First-principles data

According to DD-PBE0, O interstitial in amorphous In-Zn-O (In:Zn = 1:1) (site-averaged value) (remark: a learned potential made the glass; not checked against measurements, and a related check on crystals missed) has a transition level below conduction band (0/-2) of 0.86 eV and a transition level above valence band (0/-2) of 1.78 eV.

At the a collision-limit estimate on CCSD(T)//PBE0-D3(BJ) level, the gas-phase reaction Al(NHMe)3 → Al(NHMe)2 + NHMe (remark: not checked against measurements) shows a log10 of an upper bound on the high-pressure rate constant in s⁻¹ (200 °C) of -25.9, a log10 of an upper bound on the high-pressure rate constant in s⁻¹ (300 °C) of -18.0 and a log10 of an upper bound on the high-pressure rate constant in s⁻¹ (400 °C) of -12.5.

According to r2SCAN+rVV10, antipolar orthorhombic (Pbca) ZrO2 with N on 6.25% of the anion sites and compensating vacancies on 3.12% of the O sites (stress-free, Zr32O58N4 cell) has a volume per cation site of 33.82 Å³.

At the r2SCAN+rVV10 level, B-substituted Al₀.₇₅Sc₀.₂₅N in the layered hexagonal phase, kept flat, with B at 4.17% cation-site occupancy (stress-free, Al₃₄Sc₁₂B₂N₄₈ SQS supercell, one configuration) (remark: not checked against measurements) shows a lattice constant a of 3.349 Å and a lattice constant c of 4.316 Å.

According to DFT-HSE06, Al_Si–Zn_Si in diamond cubic Si (charge 0, spin 1/2, about Cs symmetry, nucleus: Si with 3 Si at 2.32 to 2.37 Å and 1 Zn at 2.39 Å, with the most spin, mean of 2 alike) (remark: the cell is far too small for this state) has a net spin on the atom (in its Voronoi cell) of 0.126 electrons, a net s spin on the atom (in its PAW sphere) of 0.005 electrons, a net p spin on the atom (in its PAW sphere) of 0.054 electrons and a net d spin on the atom (in its PAW sphere) of 0.001 electrons.

At the harmonic transition-state theory on rev-vdW-DF2 level, the reaction RuCp2* → Ru(Cp)* + (Cp)* on Ru(0001) precovered with 5.0 O per nm² (slab area 1.59 × 10⁻¹⁴ cm² per cell) (remark: this method missed its lab check on clean surfaces' barriers; DFT didn't follow the whole path; may be too fast, as any rise to the separated fragments isn't counted) shows a log10 of the forward rate constant in s⁻¹ (200 °C) of -1.3, a log10 of the forward rate constant in s⁻¹ (300 °C) of 1.0, a log10 of the forward rate constant in s⁻¹ (400 °C) of 2.7 and a log10 of the reaction probability per collision from the gas (300 °C, if the layer doesn't block it) of -6.5.

At the ωB97M-V/SMD//B3LYP-D4 level, OH⁻-mediated Si–O bond breaking with N(CH₃)₄⁺ participation in the SiO₂ model compound SiF₃-OSi(OH)₃ in water (reactants plus 3 explicit H2O, preformed etchant complex conc. 1 M, associative mechanism) (remark: this method missed its lab check) shows a Gibbs energy barrier at 25 °C (largest rise from the reactants or any minimum reached first) of 69.3 kJ/mol and a log10 of the Eyring rate per bond in s⁻¹ (25 °C, 1 mol/L of preassociated etchant) of 0.7.

According to RPBE on rescaled PBEsol geometries, adsorbed atomic O on the (111) surface of Ni [Fm-3m] (unreconstructed, with the A step (close-packed, with a square microfacet), on the vicinal (557) surface with terraces 12.0 Å wide, one O per 7.3 Å of step, with O in the terrace's middle, in an fcc hollow, bonded to 3 Ni of the terrace) has a magnetic moment of O of 0.1 μB.

According to HSE06 on r2SCAN geometries, an O atom (bonded to 2 In and 1 Ga; 2.78 Å from the defect) at interstitial H (charge -1; as H on metal; nearest metals Ga at 1.6 Å, In at 2.1 Å, In at 2.7 Å, Zn at 3.3 Å and In at 3.4 Å) in amorphous InGaZnO₄ (remark: such values missed their lab check; a learned potential made the glass; usually not the lowest form at this charge) has a quadrupole coupling C_Q of ¹⁷O of 4.57 MHz.

At the DFT-HSE06 level, V_Mo–V_Se divacancy in free-standing monolayer 2H-MoSe₂ (remark: not checked against measurements) shows a formation energy when neutral (from bcc Mo and solid Se) of 7.46 eV, a formation energy when neutral (Mo-rich) of 6.30 eV and a formation energy when neutral (Se-rich) of 5.15 eV.

At the DFT-r2SCAN level, an In atom (bonded to 5 O; 2.47 Å from the defect) at an O vacancy (charge 0; the missing O was bonded to 2 In and 2 Zn; nearest metals Zn at 1.7 Å, In at 1.8 Å, In at 2.5 Å, Zn at 2.6 Å and Zn at 3.5 Å) in amorphous mixed oxide of indium, gallium and zinc in the atomic proportions 1:1:2 (remark: such values missed their lab check, which had only other elements; a learned potential made the glass) shows a quadrupole coupling C_Q of ¹¹⁵In of 215 MHz and a field-gradient asymmetry η of 0.30.

According to harmonic transition-state theory on RPBE//rev-vdW-DF2, CO₂* → CO* + O* on the Si-terminated CoSi₂(111) surface (remark: the barrier may be too low, as DFT didn't follow the whole path) has a log10 of the forward rate constant in s⁻¹ (200 °C) of 6.5, a log10 of the forward rate constant in s⁻¹ (300 °C) of 7.8, a log10 of the forward rate constant in s⁻¹ (400 °C) of 8.8, a log10 of the backward rate constant in s⁻¹ (300 °C, per site at unit coverages) of 3.5 and a log10 of the reaction probability per collision from the gas (300 °C) of -9.8.

According to r2SCAN with spin–orbit coupling + Boltzmann transport with a constant mean free path, La₂TeI₂ [R3̄m] (after r2SCAN structural relaxation) (remark: not checked against measurements; without dispersion, so weakly bound layers or chains may lie too far apart) has a transverse orbital magnetoresistance Δρ/ρ (averaged over three axes, with field times mean free path at 100 T nm) of 2.5 %, a transverse orbital magnetoresistance Δρ/ρ (averaged over three axes, with field times mean free path at 1000 T nm) of 90 %, a longitudinal orbital magnetoresistance Δρ/ρ (averaged over three axes, with field times mean free path at 100 T nm) of 3.7 % and a longitudinal orbital magnetoresistance Δρ/ρ (averaged over three axes, with field times mean free path at 1000 T nm) of 89 %.

According to rev-vdW-DF2, the reaction COH* → CO* + H* on Al-terminated Al3Ta(110) (remark: not checked against measurements) has a reaction energy (each species adsorbed separately) of -0.53 eV.

According to ωB97M-V//r2SCAN+rVV10, the reaction Al(dmae)2* + Hdmae(g) → Al(dmae)3* + H* (on O) (dmae = 2-dimethylaminoethoxide) at a top Al atom (originally bonded to 3 O) on adsorbate-free α-Al₂O₃(0001) (periodic surface cell, 1.37 nm² in area) (remark: not checked against measurements; a state may be metastable; crowded by its periodic images) has a reaction energy of the ligand's uptake of -1.76 eV.

According to B2GP-PLYP-D3(BJ)//ωB97X-D3(BJ), the gas-phase dissociation PH2Et → PHEt + H (remark: not checked against measurements) has a bond dissociation energy at 0 K of 3.35 eV.